First-principles data

When GaBSb2 (P3m1) is calculated with GGA-PBEsol, the electronic density of states near the Fermi level (within about 0.4 eV) is 0.117 states/eV per atom. When a H_i^0 center in Cd2 S1 Te1 (#160) (28-atom supercell, referenced to the pure elements) is calculated with GGA-PBEsol, the defect formation enthalpy ΔHf is 1.27 eV. We ran HSE on a (0 1 0)-oriented surface of Ge2 Sc2 Se1 Te4 (#8) (11.5 Å thick film) and found that its calculated band-gap energy is 1.78 eV. We ran SevenNet-l3i5+D3(BJ) (machine-learned potential) on a (1 1 0)-oriented surface of Ca2 Mn1 O8 Ti2 (#12) (15.6 Å thick film) and found that its γ_surf is 1.14 J/m². When a (100) slab of Al3 Cu1 La1 (slab thickness of about 8 Å) is calculated with r2SCAN+rVV10, the electron work function is 4.03 eV. We ran HSE03 on Sb2 Se2 Te1 (#166) and found that its calculated Eg (direct) is 0.315 eV. We ran GGA-PBE on a (10-11)-oriented surface of Ca1 Sb2 Zn2 (#164) (6.9 Å thick film) and found that its ⟨dNN⟩ is 2.750 Å, its distance between the top and bottom atomic planes of the slab is 4.218 Å and its minimum nearest-neighbour distance is 2.607 Å. We ran r²SCAN on a Sb_Ga^0 center in zinc-blende gallium(III) antimonide (32 atoms/cell) (remark: doubtful: the moment doesn't fit the electron count, so bands are partly filled on this k-mesh) and found that its total magnetic moment per cell is 0.517 Bohr magnetons and its max. atomic spin moment ms is 0.045 Bohr magnetons. We ran GGA-PBEsol on In substituting for Sn in ZnSnO3 (C2/m) (1 in 6) and found that its ΔE_sub is 2.36 eV. We ran GGA-PBEsol on a V_Ni^0 center in Lu1 Ni2 Si2 (#139) (-1% biaxial strain in the (001) plane, 25-atom supercell) and found that its mean outward relaxation of the nearest neighbours around the defect is -0.199 Å and its largest host-atom relaxation distance is 0.200 Å. When a (10-10)-oriented surface of wurtzite cadmium(II) selenide (#186) (3.7 Å thick film) is calculated with rVV10, the calculated band-gap energy is 1.59 eV. In the lab, bulk CdSe (P63mc) shows a band gap of 1.7 eV (300 K). When C5 Si4 Ti1 (#160) is calculated with HSEsol, the calculated widest gap in the density of states around EF is 1.574 eV and the calculated ε(lowest unoccupied) − ε(highest occupied) is 1.574 eV. We ran r²SCAN on W substituting for Hf (site 2 of 3) in Hf5Zr (P-6m2) (1 in 20) (remark: doubtful: it includes the strain energy of another functional's geometry) and found that its ΔE_sub is 1.49 eV. We ran r2SCAN+rVV10 on a V_O^0 center in K1 O3 Pd2 (#166) (24 atoms/cell) and found that its calculated widest gap in the density of states around EF is 0.214 eV and its calculated ε(lowest unoccupied) − ε(highest occupied) is 0.214 eV. We ran GGA-PBE on the (11-20) surface of HfTaN2 (P-6m2) (6.1 Å film) and found that its γ_surf is 2.27 J/m². We ran GGA-PBEsol on an In_Ge center in Ge1 O8 Si1 Th2 (#119) (1-in-4 replacement) (remark: doubtful: the moment doesn't fit the electron count, so bands are partly filled on this k-mesh) and found that its total magnetic moment per cell is 0.532 Bohr magnetons and its max. atomic spin moment ms is 0.024 Bohr magnetons. When the (110) surface of MnNiAs (F-43m) (6.0 Å film) is calculated with r²SCAN, the magnetization M is 1.35 μB/atom. We ran GGA-PBEsol on Fe3 Mn1 Ni1 Pt1 (#99) (remark: doubtful) and found that its electronic density of states near the Fermi level (within about 0.2 eV) is 0.871 states/eV per atom, its spin polarization around the Fermi energy is -3.57 % and its max. atomic spin moment ms is 2.624 Bohr magnetons. When a (0 0 1)-oriented surface of Si6 Ta2 W1 (#21) (19.6 Å thick film) is calculated with GGA-PBEsol, the γ_surf is 2.47 J/m². We ran LDA on a (1 1 1)-oriented surface of antifluorite dilithium telluride (3.7 Å thick film) and found that its IP is 5.12 eV. We ran LDA on a (1 1 1)-oriented surface of L12 Pd3Fe (11.2 Å thick film) (remark: doubtful: it includes the strain energy of another functional's geometry) and found that its γ_surf is 1.96 J/m². We ran GGA-PBEsol on the (10-10) surface of NiPt (R-3m) (6.2 Å film) and found that its γ_surf is 2.29 J/m². We ran PBE+D3(BJ) on Si substituting for In in InGa3Se3S (P3m1) (1 in 4) and found that its cell parameter a is 3.771 Å, its cell parameter along the c axis is 15.86 Å, its doped-site bond distance d_avg, averaged over the 4 nearest neighbours is 2.382 Å and its volumetric strain based on volume per atom is -1.911 %. When Ag1 Cr1 S4 Ti1 (#74) is calculated with GGA-PBEsol, the formation enthalpy is -0.85 eV atom⁻¹.